Simulation summary

hexagonal La2O3 (P-3m1), Cr on La's site
functional: r2SCAN with HSE06 band edges
remark: less sure for a partly filled d or f shell; r2SCAN misplaces the host's 4f levels; a charge may not be stable; the host's gap may be too narrow; this method missed its lab check
transition level above valence band (+1/0): 3.12 eV
transition level below conduction band (+1/0): 2.16 eV
transition level above valence band (0/-1): 3.18 eV
transition level below conduction band (0/-1): 2.10 eV
transition level above valence band (-1/-2): 4.68 eV
transition level below conduction band (-1/-2): 0.60 eV

amorphous Si36F8O68 representing fluorosilicate glass (SiOF) with 7 at.% F, one H2O molecule, passing through a ring of 7 Si and 7 O at one periodic cell's bottleneck, centred 2.08 Å from the nearest atom of the undisturbed structure, closest contact 2.17 Å between H of the gas and O of the glass
functional: r2SCAN on r2SCAN+rVV10 geometries
remark: not checked against measurements; the glass is a bond-switching model; one of the path's saddles is unconfirmed, so the barrier may be too low
barrier to permeation (highest point of the easiest path through the glass, relative to the free gas): 0.19 eV
barrier to diffusion (highest point of the easiest path through the glass, relative to the lowest site): 0.58 eV

α-SiO2(0001) (quartz) with 9.7 geminal Si–OH groups per nm², O atom (bonded to C and Al; accepting an H bond from O) of intact adsorbed AlMe2(OiPr), adsorbate coverage of 0.70 per nm²
functional: PBEsol ΔSCF on r2SCAN+rVV10 geometries
remark: its lab check passed, but had no case like this
core-level O 1s binding energy (from the vacuum level of the adsorbate-free surface, calibrated to one measured line): 536.65 eV
core-level O 1s binding-energy shift (relative to the substrate's own line): -1.33 eV

TaI2* + H* → TaI* + HI* on the N-terminated ε-TaN(10-11) surface
functional: rev-vdW-DF2
remark: this method missed its lab check; no saddle, and the path may rise further
energy of the proposed path's top above the separately adsorbed reactants: 3.02 eV

clean AlN(10-10) surface, Cl atom (in CH3AlCl; bonded to Al, and to Al of the surface) of reacted AlMe2Cl (split into CH3AlCl (on Al and N) and CH3 (on Al)), adsorbate coverage of 1.08 per nm²
functional: r2SCAN ΔSCF on r2SCAN+rVV10 geometries
remark: not checked against measurements; other products may be lower
core-level Cl 2p3/2 binding-energy shift (relative to Cl bonded to Al in gaseous AlMe2Cl): -0.62 eV
initial-state part of the Cl 2p3/2 shift (relative to Cl bonded to Al in gaseous AlMe2Cl): 1.00 eV
final-state (screening) part of the Cl 2p3/2 shift (relative to Cl bonded to Al in gaseous AlMe2Cl): -1.62 eV

rhombohedrally stacked 3L-InSe in the AbbA BccB CaaC configuration, site letters run upward, anions uppercase, doped between two symmetric gate electrodes, Fermi statistics at 300 K, nuclei fixed, step = V_above − V_below with each vacuum potential extrapolated to mid-height between the outermost atoms
functional: rev-vdW-DF2
remark: the same calculation in r2SCAN+rVV10 missed its lab check
electrostatic potential step with 3×10¹³ holes per cm²: -15.1 mV
electrostatic potential step with 1×10¹³ holes per cm²: -15.5 mV
electrostatic potential step with 0.3×10¹³ holes per cm²: -15.8 mV
electrostatic potential step with no carriers: -15.9 mV
electrostatic potential step with 0.3×10¹³ electrons per cm²: -18.3 mV
electrostatic potential step with 1×10¹³ electrons per cm²: -22.5 mV

BAs (F-43m), In_B at the (111) CTB, rotation-type twin, total supercell charge 0
functional: r2SCAN (VASP)
relaxation volume (far from the fault): 24.1 Å³

zinc-blende GaAs (F-43m), vacancy of As next to interstitial H, charge +1, spin 1/2, about Cs symmetry, nucleus: As with 4 Ga at 2.44 to 2.48 Å, 2.48 Å from the atom with the most spin, mean of 2 alike
functional: DD-PBE0 on HSE06 geometries
remark: this charge is never the stable one
quadrupole coupling eQVzz/h of ⁷⁵As: 24.5 MHz
net spin on the atom (in its Voronoi cell): 0.037 electrons